Calculated properties

homogeneous gas reaction SiH2I2 + Br → SiHI2 + HBr (abstraction by Br)
functional: CCSD(T)//ωB97X-D3(BJ)
remark: the same calculation in ωB97M-V missed its lab check on activation energies; the saddle lies below the separated products; its basis overbinds saddles with such heavy atoms, so the barrier is probably too low
activation enthalpy at 298 K (from separated reactants, doublet path): -6.1 kJ/mol

gas-phase protolysis SiH(N(CH3)2)3 + HI → SiI(N(CH3)2)3 + H2
functional: PW6B95-D3(BJ)//ωB97X-D3(BJ)
remark: the same calculation in ωB97M-V missed its lab check on activation energies; a far lower saddle may exist
activation enthalpy at 298 K (from separated reactants, singlet path): 95.4 kJ/mol

gas-phase protolysis Pt(acac)2 + HN(CH3)2 → Pt(N(CH3)2)(acac) + Hacac, Hacac: acetylacetone (enol), acac: acetylacetonate
functional: r2SCAN-D4//ωB97X-D3(BJ)
remark: the same calculation in ωB97M-V missed its lab check on activation energies; the saddle lies below the separated products
activation enthalpy at 298 K (from separated reactants, singlet path): 91.4 kJ/mol

gas-phase protonolysis of MeCpPtMe3 by CH3SH, giving Pt(CH3S)(CH3)3 and MeCpH, MeCpH: 1-methylcyclopentadiene
functional: r2SCAN-D4//ωB97X-D3(BJ)
remark: the same calculation in ωB97M-V missed its lab check on activation energies; the saddle lies below the separated products; part of the path wasn't followed, so the barrier may be higher
activation enthalpy at 298 K (from separated reactants, singlet path): 8.3 kJ/mol